First-principles data

We ran r2SCAN on a N-for-C substitution (N_C) (site 5 of 5) in WTi2Si2C5 (No. 160) (x_N = 20%) and found that its lattice constant a is 3.138 Å, its lattice constant c is 41.20 Å, its mean distance from the doped site to its 4 nearest neighbours is 2.041 Å and its change in volume per atom is -1.961 %. We ran r2SCAN on Ga3P2As (C2/m) and found that its lattice constant a is 13.11 Å, its lattice constant b is 3.897 Å and its lattice constant c is 11.08 Å. When Cu substituting for Zn (site 2 of 3) in Ba2Zn4AlSn3 (C222) (1 in 12) is calculated with r2SCAN, the lattice constant a is 6.565 Å, the lattice constant b is 6.568 Å, the lattice constant c is 11.36 Å, the mean distance from the doped site to its 4 nearest neighbours is 2.694 Å and the change in volume per atom is -0.673 %. When a Sc-for-Ca substitution (Sc_Ca) in 6R-calcium disilicide (1-in-8 replacement) is calculated with r2SCAN, the lattice constant a is 3.863 Å, the lattice constant c is 29.66 Å, the mean distance from the doped site to its 7 nearest neighbours is 2.947 Å and the change in volume per atom is -2.565 %. We ran r2SCAN on a Si-for-Al substitution (Si_Al) in Y3RhIn2Al3 (No. 157) (1-in-9 replacement) and found that its lattice constant a is 7.157 Å, its lattice constant c is 4.393 Å, its mean distance from the doped site to its 6 nearest neighbours is 2.747 Å and its change in volume per atom is -0.669 %. We ran r2SCAN+rVV10 on W2TiMoTe8 (No. 156) and found that its lattice constant a is 3.585 Å and its lattice constant c is 28.25 Å. We ran r2SCAN on a P-for-O substitution (P_O) in η-carbide-type Ti4Cu2O (1-in-4 replacement) and found that its lattice constant a is 11.56 Å, its mean distance from the doped site to its 6 nearest neighbours is 2.321 Å and its change in volume per atom is 4.684 %. We ran r2SCAN on a Lu-for-La substitution (Lu_La) in LaCuO3 (No. 167) (1-in-8 replacement) and found that its lattice constant a is 5.437 Å, its lattice constant c is 13.30 Å, its mean distance from the doped site to its 9 nearest neighbours is 2.497 Å and its change in volume per atom is -0.511 %.